Simulation summary

In2Al2PSb3 [P1, triclinic], Bi-for-Sb substitution (BiSb) (site 2 of 3), substituted fraction x = 1/12
functional: r2SCAN+SOC
remark: doubtful: it includes the strain energy of another functional's geometry
energy of substitution: 0.6 eV

Y2Pt3CuGe4 [P-4m2], neutral Ge vacancy (site 1 of 3), 30-atom cell
functional: DFT (PBEsol)
N(E) within ~0.4 eV of E_F: 0.448 states/eV per atom